According to DFT (PBE), Ba2YInTe5 (Cmc21) has an E_f of -1.33 eV per atom. According to DFT (r2SCAN), Na2CeF6 (P321) has an E_f of -3.60 eV per atom. According to DFT (r2SCAN), Mn1 P1 Sc1 (P-62m) has a density of 4.72 g/cc, an E_hull (compound itself excluded from the hull) of 24 meV/atom, an atomisation energy per atom of 4.65 eV per atom and a N(E_F) of 0.32 per eV per atom. At the DFT (r2SCAN) level, Mn6 Sn6 Zr1 (P6/mmm) shows a total magnetic moment per atom of 0.00 Bohr magnetons per atom.